Simulation summary

Crystal; Case; Functional; Remark; Result
unsupported 2-cation-layer HfO₂ (111) slab cleaved from the monoclinic P21/c phase; with 4 adsorbed H₂O per face in a 49 Å² surface unit cell; r²SCAN+rVV10; "not checked against measurements; sensitive to the arrangement of H; the k-mesh can miss a band edge"; "energy from the valence band maximum to the vacuum level (average of both surfaces) 6.49 eV; χ (mean of both faces) 1.40 eV; calculated energy band gap (counting any surface states) 5.1 eV"
unsupported 5-cation-layer (111) slab cleaved from ferroelectric o-ZrO₂ (Pca21); c-axis polarization, per 46 Å² cell: 2 extra F⁻ on the positive side, 2 F in place of O on the negative side; one-shot HSE06 on r²SCAN+rVV10 orbitals and geometries; "this method missed its lab check; the k-mesh can miss a band edge"; "E_vac − E_VBM(bulk) at the positive polar surface 7.37 eV; depth of the bulk valence band maximum below the vacuum level of the negative polar face 7.36 eV"
unsupported 6-cation-layer (001) slab cleaved from ferroelectric o-Hf₀.₅Zr₀.₅O₂ (Pca21); polar axis c, Hf and Zr in alternate planes, with 1 × (O replaced by N on the positive face and H⁺ added on the negative face) per 26 Å² cell; one-shot HSE06 on r²SCAN+rVV10 orbitals and geometries; "not checked against measurements; sensitive to the arrangement of H; the k-mesh can miss a band edge"; "ionisation potential at the positive polar surface 8.16 eV; IP on the negative side of the polarization 6.63 eV; E_vac − E_CBM at the positive polar face 3.46 eV; electron affinity of the negative polar surface 1.92 eV; calculated energy band gap (counting any surface states) 4.7 eV"